At the rev-vdW-DF2 level, Ge2SSe (Pmn21, no. 31) shows a lattice constant a of 3.787 Å, a lattice constant b of 10.81 Å, a lattice constant c of 4.354 Å, a density of 4.772 g/cm³, a mean distance to the nearest neighbour of 2.514 Å and a shortest distance from Se to its first shell of neighbours of 2.584 Å.
At the r2SCAN level, Ir2Ni6GeSi7 (Pm, no. 6) shows a lattice constant a of 5.197 Å, a lattice constant b of 3.413 Å, a lattice constant c of 11.52 Å, a density of 8.172 g/cm³, a mean distance to the nearest neighbour of 2.311 Å and a β of the conventional cell of 90.19 °.
At the PBEsol level, rutile NiF2 (P42/mnm, no. 136) (remark: not the ground state) shows a lattice constant a of 4.618 Å, a lattice constant c of 3.074 Å, a density of 4.898 g/cm³ and a mean distance to the nearest neighbour of 1.986 Å. Measurements on NiF2 (P42/mnm) find a = 4.65, c = 3.083 Å (rutile) and a density of 4.7 g/cm³ (298 K).
At the PBEsol level, WMoO6 (Pmm2, no. 25) ((001) biaxial strain, ε = -3%) shows a lattice constant a of 3.657 Å, a lattice constant b of 7.273 Å, a lattice constant c of 4.095 Å, a density of 5.729 g/cm³, a mean distance to the nearest neighbour of 1.792 Å and a shortest distance from W to its first shell of neighbours of 1.746 Å.
According to r2SCAN, K2TiMoO6 (P4/mmm) (at 15 GPa) has a lattice constant a of 3.823 Å, a lattice constant c of 7.688 Å, a density of 4.701 g/cm³, a mean distance to the nearest neighbour of 2.040 Å, a shortest distance from O to its first shell of neighbours of 1.845 Å and a longest distance from O to its first shell of neighbours of 1.999 Å.
At the PBEsol level, calcite-type FeCO3 (FM spin arrangement) shows a lattice constant a of 4.675 Å, a lattice constant c of 14.89 Å, a density of 4.096 g/cm³ and a mean distance to the nearest neighbour of 1.457 Å. When FeCO3 (siderite, R-3c) is measured, a = 4.68, c = 15.26 Å and the density is 3.88 g/cm³ (298 K).
At the PBEsol level, NiAs-type RhBi (P63/mmc) shows a lattice constant a of 4.114 Å, a lattice constant c of 5.634 Å, a density of 12.55 g/cm³ and a mean distance to the nearest neighbour of 2.761 Å. Experiment gives it a = 4.075, c = 5.669 Å (NiAs type) and a density of 12.5 g/cm³ (X-ray).
At the PBE level, Na3MnIn2 (Fd-3m, no. 227) shows a lattice constant a of 13.63 Å.
At the PBE level, Cd4HgZnS6 (Cm, no. 8) (pressurized to 3 GPa) shows a lattice constant a of 17.83 Å, a lattice constant b of 4.064 Å, a lattice constant c of 8.160 Å, a density of 5.242 g/cm³, a mean distance to the nearest neighbour of 2.460 Å and a shortest distance from Hg to its first shell of neighbours of 2.534 Å.
According to PBE, VRuC (Pmma, no. 51) has a lattice constant a of 10.78 Å, a lattice constant b of 2.827 Å and a lattice constant c of 6.225 Å.
At the r2SCAN level, In3Te2S (I4/mmm) (at 3 GPa) shows a lattice constant a of 4.235 Å, a lattice constant c of 17.67 Å, a density of 6.621 g/cm³, a mean distance to the nearest neighbour of 2.832 Å, a shortest distance from Te to its first shell of neighbours of 2.975 Å and a longest distance from Te to its first shell of neighbours of 3.169 Å.
At the PBEsol level, Ta3Nb3CN5 (Cm, no. 8) ((001) biaxial strain, ε = -0.8%) shows a lattice constant a of 12.03 Å, a lattice constant b of 2.950 Å, a lattice constant c of 7.559 Å, a density of 12.02 g/cm³, a mean distance to the nearest neighbour of 2.175 Å and a shortest distance from N to its first shell of neighbours of 2.158 Å.
According to PBE+U, Ni2Se3O8 (C2/c, no. 15) has a lattice constant a of 12.56 Å, a lattice constant b of 5.292 Å, a lattice constant c of 11.53 Å and a β of the conventional cell of 100.5 °.
At the PBEsol level, Au8O3S (P-42m, no. 111) ((001) biaxial strain, ε = +0.8%) shows a lattice constant a of 4.819 Å, a lattice constant c of 9.640 Å, a density of 12.28 g/cm³, a mean distance to the nearest neighbour of 2.058 Å, a shortest distance from S to its first shell of neighbours of 2.223 Å and a longest distance from S to its first shell of neighbours of 2.223 Å.
According to PBE, Cs6CdZnBr10 (I-42m, no. 121) has a lattice constant a of 9.889 Å, a lattice constant c of 15.79 Å, a density of 3.816 g/cm³, a mean distance to the nearest neighbour of 3.046 Å, a shortest distance from Br to its first shell of neighbours of 2.441 Å and a longest distance from Br to its first shell of neighbours of 4.556 Å.
According to PBE, β-MoSi2 (P6222) (+3% biaxial strain in the (0001) plane) has a lattice constant a of 4.756 Å, a lattice constant c of 6.503 Å, a density of 5.948 g/cm³, a mean distance to the nearest neighbour of 2.560 Å, a shortest distance from Si to its first shell of neighbours of 2.553 Å and a longest distance from Si to its first shell of neighbours of 2.771 Å. Measurements on unstrained MoSi2 (CrSi2 type, P6222) find a = 4.605, c = 6.56 Å (low-temperature phase). Measurements on unstrained MoSi2 (β, CrSi2 type, P6222) find a density of 6.32 g/cm³.